{"compound": "Si(OEt)4 adsorbed on α-quartz SiO2(0001) with 9.7 geminal silanols per nm²", "system": "coverage 0.70 per nm², intact", "method": "r2SCAN+rVV10", "deformation energy of the substrate [eV]": 0.52, "E(adsorbate in adsorbed geometry) − E(relaxed free adsorbate) [eV]": 0.10, "adsorbate-slab interaction energy, excluding deformation energies [eV]": -1.50, "non-local van der Waals contribution to the adsorption energy [eV]": -0.51}